Computed values

With HSE06 on r²SCAN geometries, we obtain for 4H-SiC:Be (P63mc, 1.56% of C sites, [Be] = 7.6×10²⁰ cm⁻³) (periodic array of neutral dopants, site beside 4 Si (quasi-cubic), at the undoped r2SCAN lattice, site symmetry 3m, no spin-orbit coupling) (remark: not checked against measurements; another form is close in energy, and other methods may prefer it; the valence band edge is ill-defined) a shift due to doping of the lowest-energy majority-spin level arising from the splitting of the valence band maximum (VBM) of -0.136 eV, a weight of the valence band maximum (VBM) state in its lowest split level, majority spin of 71 %, a doping-induced shift of the second-lowest level of the split valence band edge (majority spin) of 0.622 eV and a majority-spin spectral weight carried by the second-lowest level arising from the splitting of the valence band maximum (VBM) of 26 %.
Calculations on AlN (hexagonal, P63mc) with 2.78% P occupancy on the N site (1.3×10²¹ cm⁻³) (periodic array of neutral dopants, at the undoped r2SCAN lattice, no spin-orbit coupling) with TASK on r²SCAN geometries (remark: not checked against measurements; the valence band edge is ill-defined) yield a dopant-induced energy shift of the lowest-lying state split from the valence-band edge of -0.233 eV, a spectral weight of the lowest sublevel of the split valence band edge of 64 %, a shift of the second-lowest VBM sublevel (doped − undoped) of 0.541 eV and a spectral weight w of the second-lowest-lying state split from the VB edge of 33 %.
With LAK on r²SCAN geometries, we obtain for Ge-doped AlP (F-43m, 7.6×10²⁰ cm⁻³, 3.12% of P sites substituted) (periodic array of neutral dopants, at the undoped r2SCAN lattice, site symmetry -43m, no spin-orbit coupling) (remark: not checked against measurements; another form is close in energy, and other methods may prefer it; its carriers are neither clearly free nor bound; the valence band edge is ill-defined) a doping-induced energy shift of the lowest VBM sublevel, minority spin of -0.216 eV, a spectral weight of the lowest-lying minority-spin level derived from the valence-band edge of 54 %, a shift of the second-lowest minority-spin VBM-derived level upon doping of 0.478 eV and a host VBM character of the second-lowest VBM-derived minority-spin level of 45 %.